Simulation summary

- PuB2 (P6/mmm): DFT-r2SCAN unscreened plasma energy of free electrons 3.85 eV, lowest plasmon 17.42 eV, plasmonic quality −ε1/ε2 at 633 nm 0.05, sunlight absorbed by an opaque piece 41 %, daylight through a 10 nm film 21 %, mean interband ε2 from 800 to 2500 nm 38
- YRhZn3 (P2_1/m, #11): DFT-r2SCAN unscreened plasma energy of free electrons 3.57 eV, least unscreened plasma energy over polarisations 3.20 eV, lowest plasmon 13.76 eV, plasmonic quality −ε1/ε2 at 633 nm 0.21, sunlight absorbed by an opaque piece 40 %, daylight through a 10 nm film 24 %
- HfRh6As4 (P-6m2, #187): DFT-r2SCAN unscreened plasma energy of free electrons 2.56 eV, least unscreened plasma energy over polarisations 2.23 eV, lowest plasmon 21.70 eV, sunlight absorbed by an opaque piece 49 %, daylight through a 10 nm film 22 %, width of hyperbolic range 0.00 eV
- Y3ZrIr4 (P4/mmm, #123): DFT-r2SCAN unscreened plasma energy of free electrons 4.30 eV, least unscreened plasma energy over polarisations 3.30 eV, lowest plasmon 11.77 eV, plasmonic quality −ε1/ε2 at 633 nm 0.53, sunlight absorbed by an opaque piece 39 %, daylight through a 10 nm film 41 %
- Nb2CoPd (P4/mmm, #123): DFT-r2SCAN unscreened plasma energy of free electrons 5.37 eV, least unscreened plasma energy over polarisations 4.58 eV, lowest plasmon 13.27 eV, plasmonic quality −ε1/ε2 at 633 nm 0.31, sunlight absorbed by an opaque piece 35 %, daylight through a 10 nm film 18 %
- Sc4GeC2Bi (P-6m2, #187): DFT-r2SCAN unscreened plasma energy of free electrons 4.58 eV, least unscreened plasma energy over polarisations 1.23 eV, lowest plasmon 13.10 eV, plasmonic quality −ε1/ε2 at 633 nm 0.02, sunlight absorbed by an opaque piece 47 %, daylight through a 10 nm film 32 %
- AgSnGeS4 (Imma, #74): DFT-r2SCAN unscreened plasma energy of free electrons 2.24 eV, least unscreened plasma energy over polarisations 2.07 eV, lowest plasmon 16.86 eV, sunlight absorbed by an opaque piece 74 %, daylight through a 10 nm film 61 %, width of hyperbolic range 0.00 eV
- GdRh5 (P6/mmm, #191): DFT-r2SCAN unscreened plasma energy of free electrons 5.43 eV, least unscreened plasma energy over polarisations 5.06 eV, lowest plasmon 9.75 eV, plasmonic quality −ε1/ε2 at 633 nm 0.58, sunlight absorbed by an opaque piece 28 %, daylight through a 10 nm film 18 %